DFT results

| crystal | symmetry | theory | result |
|---|---|---|---|
| MgScTi<sub>2</sub>N | #123 | GGA-PBEsol | average DOS within approximately ±0.2 eV of the Fermi level 0.605 states/eV per atom; Hill shear modulus 90.93 GPa; isotropic Young's modulus in the Voigt–Reuss–Hill (VRH) scheme 221.1 GPa; second-order elastic constant C<sub>11</sub> 255.0 GPa; second-order elastic constant C<sub>12</sub> 89.53 GPa; second-order elastic constant C<sub>13</sub> 58.38 GPa |
| ZrTi<sub>2</sub>PdO | #140 | r²SCAN | average DOS within approximately ±0.2 eV of the Fermi level 0.793 states/eV per atom |